Simulation summary

Formula	Space group	Case	Theory	Result
trigonal Ti2Pd3In	P-3m1, #164	Zr_Ti center (next to 3 In, 8 Pd and 3 Ti), site fraction 1/12	GAM	density of states within about 0.4 eV of the Fermi level 1.163 states/eV per atom
trigonal CdZn3Se3Te	P3m1, #156	-	PET-OMat-S (machine-learned potential)	elastic constant C44 16.38 GPa; Poisson's ratio (Hill average) 0.318; longitudinal speed of sound in a polycrystal 3.700 km/s; transverse speed of sound in a polycrystal 1.910 km/s; elastic Debye temperature 213.4 K